Calculated properties

[TASK] O vacancy with added H near the interface of SiO2 on the polar faces of 4H-SiC, 2.6 Å into a-SiO2 from interface 1, SiO2/4H-SiC(0001) (Si face) (remark: one site in one model; shallow levels aren't counted; the passivant doesn't stay bonded at the defect): equilibrium charge state for E_F = E_VBM of 4H-SiC = 1 e, most stable charge state when E_F lies at the CBM of 4H-SiC = -1 e